PBE force theorem run on cubic MnCoIrGe (space group F-43m), transition: Curie finished: Curie-Weiss temperature by the force theorem = 906 K, magnon bandwidth by the force theorem = 455 meV, spin-wave stiffness by the force theorem = 660 meV Å²
r2SCAN+rVV10 run on orthorhombic Ba2MgSb2 (space group Ibam) finished: energy to give off solid Sb = 2.23 eV per Sb atom